First-principles data

SrAu₄Cd₂ (#139) was studied in DFT-r2SCAN, where its electronic density of states at the Fermi level N(E_F) equals 0.23 per eV per atom.
Ag5Au4Al (P-1) was studied in DFT-r2SCAN, where its electronic density of states at the Fermi level N(E_F) equals 0.26 per eV per atom.
Within DFT-r2SCAN, BaPt₂Zn (#166) is found to have an electronic density of states at the Fermi level N(E_F) of 0.49 per eV per atom.
La4PtGa (P21/m) was studied in DFT-r2SCAN, where its electronic density of states at the Fermi level N(E_F) equals 0.95 per eV per atom.
Within DFT-r2SCAN, Sc₈Al (#139) is found to have an electronic density of states at the Fermi level N(E_F) of 1.02 per eV per atom.
Within DFT-r2SCAN, HfNb₅ (#65) is found to have an electronic density of states at the Fermi level N(E_F) of 1.35 per eV per atom.
Within DFT-r2SCAN, Sr₃Zn₃Ga₂ (#63) is found to have an electronic density of states at the Fermi level N(E_F) of 0.49 per eV per atom.
SrMnTa₂N₄ (#63) was studied in DFT-r2SCAN, where its electronic density of states at the Fermi level N(E_F) equals 0.057 per eV per atom.
Within DFT-r2SCAN, LaFe₉Si₄ (#140) is found to have an electronic density of states at the Fermi level N(E_F) of 0.67 per eV per atom.
Within DFT-r2SCAN, La3Cu2Zn7 (R-3m) is found to have an electronic density of states at the Fermi level N(E_F) of 0.58 per eV per atom.
Within DFT-r2SCAN, Sr2PtGa7 (P-4m2) is found to have an electronic density of states at the Fermi level N(E_F) of 0.33 per eV per atom.
ScRuZn (#74) was studied in DFT-r2SCAN, where its electronic density of states at the Fermi level N(E_F) equals 0.73 per eV per atom.
Within DFT-r2SCAN, Gd₆H₂C₃O (#12) is found to have an electronic density of states at the Fermi level N(E_F) of 0.20 per eV per atom.
Sr4MgIn (P4/mmm) was studied in DFT-r2SCAN, where its electronic density of states at the Fermi level N(E_F) equals 0.58 per eV per atom.
Within DFT-r2SCAN, Pt₂CdSi (#59) is found to have an electronic density of states at the Fermi level N(E_F) of 0.27 per eV per atom.
Tl₃MnO₆ (#148) was studied in DFT-r2SCAN, where its electronic density of states at the Fermi level N(E_F) equals 0.18 per eV per atom.